First-principles data

formula	space group	case	method	remark	result
Ga1 In3 Mg2 O12 Zn4	Pm, No. 6	-	DFT (LDA)	-	average electron effective mass 0.19 m_0
As2 Se3	C2/m, No. 12	Au replacing As (6-fold site), 1 out of 12	rVV10	-	ΔE_sub 0.64 eV
RhSb	Pnma	(001) surface, 12.6 Å film	DFT-PBEsol	-	WF 4.63 eV
S3 Sc4	Cmmm, No. 65	neutral vacancy on the S sublattice (site 1 of 2), in the scandium-rich limit, using a cell of 28 atoms	PET-OMAD-S (machine-learned potential)	-	formation energy 0.73 eV
Br1 Cl1 O2 Sc2	Pmm2, No. 25	ultrathin sheet, thickness of 3 layers	HSE06+D3	-	cleaving energy 0.16 J m-2
K1 Se3 Tl1	Cmc21, No. 36	Zn replacing Tl, 1 out of 8	DFT-HSE06	doubtful: it includes the strain energy of another functional's geometry	ΔE_sub 1.23 eV
Ag4 Ba2 Bi3 Sb1	C222, No. 21	Pb replacing Bi (5-fold site), 1 out of 9	DFT-HSE06	-	ΔE_sub 0.72 eV
S1 Se7 Sn3 Zr1	P1, No. 1	Te replacing Se (site 1 of 7), 1 out of 14	rVV10	-	a 3.900 Å; b-axis lattice constant 6.807 Å; c 12.88 Å; average nearest-neighbor distance at the 3-coordinate dopant site 2.986 Å; lattice volume change on a per-atom basis 2.133 %
Y2PdAg	P4/mmm	(110) surface, 14.9 Å film	r2SCAN+rVV10	-	computed energy band gap 0.00 eV
Co1 Ni1 Pt1 Si3	R3m, No. 160	(11-20)-oriented surface, 5.6-Å-thick slab	DFT-PBEsol	doubtful: the cells may differ in a second way, such as a distortion that only some of them made, so their differences needn't come from the stated change	WF 4.99 eV
C1 N2 Nb1 Ti2	I4mm, No. 107	(110)-oriented surface, 6.4-Å-thick slab	DFT-HSE06	doubtful: it includes the strain energy of another functional's geometry	surface energy γ 1.50 J m-2
MnNb2S6	C2/m	sheet, 1 layer	rVV10	not the ground state	cleaving energy 0.43 J m-2
Mn1 Ti1 W2	F-43m, No. 216	Cr replacing Mn, 1 out of 8	r2SCAN+rVV10	-	DOS within ~0.4 eV of E_F 0.672 states/eV per atom
N5 Nb3 Ta1 V1	P3m1, No. 156	neutral vacancy on the Nb sublattice (site 1 of 3), supercell of 40 atoms	DFT-r2SCAN	-	DOS within ~0.4 eV of E_F 0.217 states/eV per atom
Pt2 S3 Se5 Ti2	Pm, No. 6	-	rVV10	-	DOS within ~0.4 eV of E_F 0.308 states/eV per atom
Ba7Al13	P-3m1	In substituting for Al (11-fold site), 1 in 26	DFT-r2SCAN	-	DOS within ~0.4 eV of E_F 0.438 states/eV per atom
Ag1 In2	Fm-3m, No. 225	neutral vacancy on the Ag sublattice, in the silver-rich limit, using a cell of 24 atoms	DFT-r2SCAN	-	formation energy 0.52 eV
wolframite-type ScNbO4	P2/c	As substituting for Sc, 1 in 4	DFT-PBEsol	-	ΔE_sub 7.02 eV
Cu4 Ni4 Rh1	I4/mmm, No. 139	-	PBEsol+DMFT	-	largest long-lived d-shell local moment in the paramagnetic state 0.268 μ_B; max. instantaneous d moment 1.170 μ_B; mass enhancement factor 1.827
In2 Pd1 Zr1	Cmcm, No. 63	-	DFT-PBEsol	-	formation energy from the elements -0.45 eV per atom
Ge1 Ir1 Sr2	R3m, No. 160	-	DFT-r2SCAN	-	DOS within ~0.4 eV of E_F 0.762 states/eV per atom
NaBGeO4	I-4	-	DFT-PBEsol	-	softest optical mode frequency at q = 0 (negative if unstable) 158.8 1/cm
Au1 Pd2 V1	R3m, No. 160	(11-20)-oriented surface, 6.9-Å-thick slab	DFT-PBEsol	-	DOS within ~0.2 eV of E_F 0.904 states/eV per atom
cinnabar (HgS)	P3221	Re substituting for Hg, 1 in 12	r2SCAN+rVV10	-	cell spin magnetic moment 1 μ_B; largest local spin magnetic moment μ_spin 0.728 μ_B